Computed values

With SevenNet-l3i5 (machine-learned potential), we obtain for ordered Ge₀.₅Si₂.₅N₄ (I4̄) (-1.5% uniaxial strain along [110]) a strain energy of 2.515 meV/atom and a uniaxial stress (tension positive) of -5.368 GPa.
Calculations on dhcp aluminum (+1% biaxial strain in the (0001) plane) with MEAM (force field) yield a strain energy of 1.366 meV/atom and a ⟨σ∥⟩ (tension positive) of 1.286 GPa.
With MACE-MPA-0 (machine-learned potential), we obtain for Mo1 N3 W2 (P6̄m2) (-3% uniaxial strain along [1-100]) a strain energy of 16.50 meV/atom and a uniaxial stress (tension positive) of -18.56 GPa.
Calculations on Co3Ni2Si10 (C2/m) (+2% uniaxial strain along [010], other dimensions held) with GFN1-xTB (tight binding) yield a strain energy of 3.468 meV/atom and a uniaxial stress (tension positive) of 3.564 GPa.
With DFT (PBEsol), we obtain for OsAl2 (I4/mmm) (+1.6% biaxial strain in the (001) plane, other dimensions held) a strain energy of 10.10 meV/atom and a ⟨σ∥⟩ (tension positive) of 7.066 GPa.
Calculations on Al2 Co2 Cu3 (R3m) (-0.5% biaxial strain in the (0001) plane) with EAM (force field) yield a strain energy of 0.338 meV/atom and a ⟨σ∥⟩ (tension positive) of -0.835 GPa.
Calculations on F2 H1 In1 (P4/mmm) (-1.5% biaxial strain in the (001) plane) with PET-OMAD-S (machine-learned potential) yield a strain energy of 6.089 meV/atom and a ⟨σ∥⟩ (tension positive) of -4.118 GPa.
With DFT (PBEsol), we obtain for ordered Hg₀.₅Cd₀.₅S₀.₇₅Se₀.₂₅ (P3m1) (-1.5% biaxial strain in the (11-20) plane) a strain energy of 2.743 meV/atom and a ⟨σ∥⟩ (tension positive) of -1.055 GPa.
Calculations on an isolated sheet of ordered In₀.₅Ga₀.₅S₀.₅Se₀.₅ (+0.5% biaxial strain in its plane) with DFT (r2SCAN) yield a strain energy of 0.366 meV/atom, a mean in-plane 2D stress (positive = tensile) of 0.453 N/m and a hole conductivity effective mass (directional harmonic mean) of 2.796 m₀.
Calculations on ordered Sc₀.₄In₀.₂Ga₀.₄N (R3̄m) (+2.25% biaxial strain in the (0001) plane) with DFT (PBE) yield a strain energy of 14.86 meV/atom and a ⟨σ∥⟩ (tension positive) of 9.274 GPa.
With MACE-MPA-0 (machine-learned potential), we obtain for MgZnO2 (P3m1) (+1.5% shear strain between [1-100] and [11-20]) a strain energy of 0.378 meV/atom and a σ_shear of 0.658 GPa.
With PBE+D4, we obtain for an isolated sheet of Bi2 S1 Te2 (+2% biaxial strain in its plane) a strain energy of 6.018 meV/atom and a mean in-plane 2D stress (positive = tensile) of 1.540 N/m.
With DFT (PBEsol), we obtain for Pb2Hg3S5 (I-4m2) (-2% biaxial strain in the (001) plane) a strain energy of 2.112 meV/atom and a ⟨σ∥⟩ (tension positive) of -0.585 GPa.
Calculations on zinc-blende cadmium(II) sulfide (-0.75% biaxial strain in the (111) plane) with Stillinger-Weber (force field) yield a strain energy of 1.224 meV/atom and a ⟨σ∥⟩ (tension positive) of -1.064 GPa.
With DFT (PBEsol), we obtain for Ga1 N5 Sc2 Y2 (R3m) (-2% biaxial strain in the (0001) plane) a strain energy of 13.63 meV/atom and a ⟨σ∥⟩ (tension positive) of -9.165 GPa.
Calculations on Ge1 O6 Si2 (C222) (+0.8% uniaxial strain along [100]) with rigid-ion Morse (force field) yield a strain energy of 0.352 meV/atom and a uniaxial stress (tension positive) of 0.952 GPa.